{"compound": "monoclinic Ti3C2O", "space_group": "No. 12", "system": "neutral missing titanium atom (V_Ti) (site 1 of 2), 36 atoms/cell", "method": "r²SCAN+D3(BJ)", "density of states N(E) averaged over approximately E_F ± 0.4 eV [states/eV per atom]": 0.280}
{"compound": "monoclinic Sc6GeS5", "space_group": "No. 12", "system": "boron at the sulfur position (B_S) (site 3 of 3), 1 out of 20", "method": "DFT-LDA", "density of states N(E) averaged over approximately E_F ± 0.4 eV [states/eV per atom]": 0.410}